transition-state theory on r2SCAN+rVV10 run on amorphous HfO2 with 6.7 OH per nm², reaction O-H* + HfCp(NMe2)3 → O-Hf(C5H5)(NMe2)2* + HNMe2 (HfCp(NMe2)3 = (cyclopentadienyl)tris(dimethylamido)hafnium) at a full inhibitor layer of 1-hexyne (bound by BuCCH + OH* → C6H9* + H2O; 5.0 per nm²), 1.19 nm² cell, gas at 10 Pa (remark: not checked against measurements; from a constrained structure, not a true saddle; one patch of a glass that a learned potential made; the final products' energy is unknown; with estimated vibrations) finished: log10 of the site-normalized net reaction rate in s⁻¹ at 150 °C, with competing channels neglected = -90.8, log10 of the site-normalized net reaction rate in s⁻¹ at 250 °C, with competing channels neglected = -74.8, log10 of the site-normalized net reaction rate in s⁻¹ at 350 °C, with competing channels neglected = -63.9
optB88-vdW//r2SCAN+rVV10 run on clean Ru(10-10), reaction MoF6 → MoF5* + F*, cell footprint 0.92 nm² (remark: r2SCAN+rVV10 missed its lab check on barriers; its electronic state is in doubt; r2SCAN+rVV10's magnetism here may be an artefact) finished: surface reaction barrier starting from the adsorbed state = 0.17 eV, energy of the transition state with respect to the separated reactants = -2.65 eV
r2SCAN+rVV10 run on clean TiN (100) facet, MoO2Cl2 adsorbed on a full inhibitor layer of octylphosphonic acid (bound by OctPO3H2 → PC8H18O3* + ½ H2; 5.0 per nm²), less one molecule per cell,, cell footprint 1.78 nm² (remark: its electronic state is in doubt) finished: d_min(Cl_molecule–H_inhibitor) = 2.72 angstrom, vertical position of the precursor's Mo atom relative to the topmost non-hydrogen atom of the unperturbed layer, positive above = -1.1 angstrom, Bader net charge of the adsorbate = -0.35 e
transition-state theory on r2SCAN+rVV10 run on clean Cu(111), dimethylbis(methylcyclopentadienyl)hafnium adsorbed on a full inhibitor layer of butanethiol (bound by BuSH → C4H9S* + ½ H2; 6.1 per nm²), in-plane cell area 1.48 nm², pressure of the gas 10 Pa (remark: not checked against measurements; with estimated vibrations) finished: base-10 logarithm of the equilibrium fractional coverage of the intact adsorbate at 250 °C, without reactions = -10.9